r2SCAN+rVV10 shifted to the HSE06 gap run on C14H9Cu2N5S2 (P21) finished: calculated onset energy in excess of the band gap E_g = 0.22 eV, direct absorption onset at α = 10 μm⁻¹ = 3.85 eV, 589 nm absorption coefficient due to k-conserving transitions = 0.00 per μm, ideal solar conversion efficiency of a 0.5 micron thick PV cell without phonon-assisted absorption = 8.3 %
r2SCAN shifted to the HSE06 gap run on Ca2PaN3 (Immm) finished: calculated onset energy in excess of the band gap E_g = 0.40 eV, direct absorption onset at α = 10 μm⁻¹ = 3.48 eV, 589 nm absorption coefficient due to k-conserving transitions = 0.00 per μm, ideal solar conversion efficiency of a 0.5 micron thick PV cell without phonon-assisted absorption = 8.3 %
r2SCAN+rVV10 shifted to the HSE06 gap run on Cs3NaU3S8 (R-3m) finished: calculated onset energy in excess of the band gap E_g = 0.02 eV, direct absorption onset at α = 10 μm⁻¹ = 2.45 eV, 589 nm absorption coefficient due to k-conserving transitions = 0.00 per μm, ideal solar conversion efficiency of a 0.5 micron thick PV cell without phonon-assisted absorption = 14.6 %
r2SCAN shifted to the HSE06 gap run on YAcPuO6 (P-31c) finished: calculated onset energy in excess of the band gap E_g = 0.10 eV, direct absorption onset at α = 10 μm⁻¹ = 4.23 eV, 589 nm absorption coefficient due to k-conserving transitions = 0.00 per μm, ideal solar conversion efficiency of a 0.5 micron thick PV cell without phonon-assisted absorption = 5.1 %
r2SCAN+U shifted to the HSE06 gap run on titanium(III) oxyfluoride (P2/m) finished: calculated onset energy in excess of the band gap E_g = 0.48 eV, direct absorption onset at α = 10 μm⁻¹ = 2.01 eV, 589 nm absorption coefficient due to k-conserving transitions = 14 per μm, ideal solar conversion efficiency of a 0.5 micron thick PV cell without phonon-assisted absorption = 18.4 %
r2SCAN shifted to the HSE06 gap run on SrZnPuO5 (C2/c) finished: calculated onset energy in excess of the band gap E_g = 0.01 eV, direct absorption onset at α = 10 μm⁻¹ = 2.61 eV, 589 nm absorption coefficient due to k-conserving transitions = 0.00 per μm, ideal solar conversion efficiency of a 0.5 micron thick PV cell without phonon-assisted absorption = 10.0 %
r2SCAN shifted to the HSE06 gap run on Li2AgCaF8 (C2/m) finished: calculated onset energy in excess of the band gap E_g = 0.08 eV, direct absorption onset at α = 10 μm⁻¹ = 2.34 eV, 589 nm absorption coefficient due to k-conserving transitions = 0.00 per μm, ideal solar conversion efficiency of a 0.5 micron thick PV cell without phonon-assisted absorption = 16.5 %
r2SCAN shifted to the HSE06 gap run on SrGaOsO6 (P312) finished: calculated onset energy in excess of the band gap E_g = 0.15 eV, direct absorption onset at α = 10 μm⁻¹ = 1.66 eV, 589 nm absorption coefficient due to k-conserving transitions = 12 per μm, ideal solar conversion efficiency of a 0.5 micron thick PV cell without phonon-assisted absorption = 25.0 %